| formula | symmetry | system | theory | root-mean-square displacement of Tl along one axis at 298 K by PBEsol [Å] |
|---|---|---|---|---|
| HfCu2Tl2Te4 | P42/mcm, no. 132 | element: Tl | PBEsol, harmonic | 0.216 |